Crystal & Space group & System & Theory & Result & experimental value \\
\hline
corundum-type Ga$_{2}$O$_{3}$ & - & ε$_{biax}$ = -2.4% in the (10$\bar{1}$0) plane & BLYP & computed lowest direct bandgap 2.170 eV & unstrained Ga2O3 (corundum, R-3c): smallest direct gap 5.32 eV \\
SnRb$_{2}$Cl$_{2}$Br$_{4}$ & C2/m, monoclinic & - & mTASK & CBM effective mass 0.66 m0 & - \\